Simulation summary

crystal & space group & case & method & result \\
\hline
orthorhombic Ag$_{3}$CaSi$_{2}$ & Cmmm & at the lattice parameters of CaAg$_{3}$Ga$_{2}$ & vdW-DF2 & density of states within about 0.2 eV of the Fermi level 0.484 states/eV per atom \\
trigonal Al$_{6}$CuRu$_{2}$ & P-3m1 & - & PBEsol & density of states within about 0.2 eV of the Fermi level 0.424 states/eV per atom; shear modulus (Hill average) 39.96 GPa; Young's modulus (Hill average) 107.8 GPa; elastic constant C11 176.5 GPa; elastic constant C12 85.89 GPa; elastic constant C13 95.05 GPa \\